Computed values

With ωB97X-D3(BJ), we obtain for Ti(CH₃O)₃Cl + CH₃OH → Ti(CH₃O)₄ + HCl (gas-phase protonolysis) a distance between the Ti and Cl atoms of the reacting bond in the first reactant of 2.24 Å, a Ti–Cl Mayer bond order in the first reactant (reacting bond) of 0.97, a Hirshfeld charge of Ti in the first reactant of 0.60 e, a separation between the H and O atoms of the second reactant's reacting bond of 0.96 Å and a H–O Mayer bond order in the second reactant (reacting bond) of 0.98. Calculations on an intermediate local minimum on the PES of the gas-phase insertion TiCl₄ + SiHCl → Ti(SiHCl₂)Cl₃ (singlet, with both the old and the new bonds, off the path) with ωB97X-D3(BJ) yield an interatomic distance R(Ti-Cl) for the bond cleaved during the reaction of 2.55 Å, a MBO of the Ti–Cl bond that breaks in the reaction of 0.47, a r_Ti–Si (bond formed during the reaction) of 2.83 Å, a MBO of the Ti–Si bond that forms in the reaction of 0.33, a r_Si–Cl (bond formed during the reaction) of 2.20 Å and a MBO of the Si–Cl bond that forms in the reaction of 0.85. Calculations on the reactant complex of the gas-phase ligand exchange Ti(N(CH3)2)2Cl2 + BH3 → TiH(N(CH3)2)2Cl + BH2Cl (singlet) with ωB97X-D3(BJ) yield an interatomic distance R(Ti-Cl) for the bond cleaved during the reaction of 2.31 Å, a MBO of the Ti–Cl bond that breaks in the reaction of 0.79, an interatomic distance R(B-H) for the bond cleaved during the reaction of 1.21 Å, a MBO of the B–H bond that breaks in the reaction of 0.93, a r_Ti–H (bond formed during the reaction) of 3.26 Å and a MBO of the Ti–H bond that forms in the reaction of 0.00. With ωB97X-D3(BJ), we obtain for the reactant-side complex in the gas-phase protolytic ligand exchange Ti(CH₃)Cl₃ + HN(CH₃)₂ → Ti(N(CH₃)₂)(CH₃)Cl₂ + HCl (singlet) an interatomic distance R(Ti-Cl) for the bond cleaved during the reaction of 2.29 Å, a MBO of the Ti–Cl bond that breaks in the reaction of 0.97, an interatomic distance R(H-N) for the bond cleaved during the reaction of 1.02 Å, a MBO of the H–N bond that breaks in the reaction of 0.93, a r_Ti–N (bond formed during the reaction) of 2.22 Å and a MBO of the Ti–N bond that forms in the reaction of 0.48. Calculations on an intermediate of the gas-phase ligand exchange Ti(N(CH3)2)2Cl2 + AlH3 → TiH(N(CH3)2)2Cl + AlH2Cl (singlet, with both the old and the new bonds) with ωB97X-D3(BJ) yield an interatomic distance R(Ti-Cl) for the bond cleaved during the reaction of 2.48 Å, a MBO of the Ti–Cl bond that breaks in the reaction of 0.57, an interatomic distance R(Al-H) for the bond cleaved during the reaction of 1.66 Å, a MBO of the Al–H bond that breaks in the reaction of 0.52, a r_Ti–H (bond formed during the reaction) of 1.87 Å and a MBO of the Ti–H bond that forms in the reaction of 0.39. Calculations on the gas-phase abstraction Ti(N(CH3)2)2Cl2 + CH3 → Ti(N(CH3)2)2Cl + CH3Cl with ωB97X-D3(BJ) yield a distance between the Ti and Cl atoms of the reacting bond in the first reactant of 2.23 Å, a Ti–Cl Mayer bond order in the first reactant (reacting bond) of 1.03 and a Hirshfeld charge of Ti in the first reactant of 0.45 e. With ωB97X-D3(BJ), we obtain for the transition state for gas-phase ligand exchange between Ti(CH₃)Cl₃ and Al(C₂H₅)₃ to give Ti(C₂H₅)(CH₃)Cl₂ and Al(C₂H₅)₂Cl (singlet path, step 1 of 2) an interatomic distance R(Ti-Cl) for the bond cleaved during the reaction of 2.25 Å, a MBO of the Ti–Cl bond that breaks in the reaction of 0.90, an interatomic distance R(Al-C) for the bond cleaved during the reaction of 1.98 Å, a MBO of the Al–C bond that breaks in the reaction of 0.98, a r_Ti–C (bond formed during the reaction) of 3.30 Å and a MBO of the Ti–C bond that forms in the reaction of 0.06. With ωB97X-D3(BJ), we obtain for TiH₃Cl + SiH₄ → TiH₄ + SiH₃Cl (gas-phase ligand exchange) a distance between the Ti and Cl atoms of the reacting bond in the first reactant of 2.17 Å, a Ti–Cl Mayer bond order in the first reactant (reacting bond) of 1.12, a Hirshfeld charge of Ti in the first reactant of 0.52 e, a separation between the Si and H atoms of the second reactant's reacting bond of 1.48 Å, a Si–H Mayer bond order in the second reactant (reacting bond) of 0.96 and a Hirshfeld charge on Si in the second reactant of 0.29 e.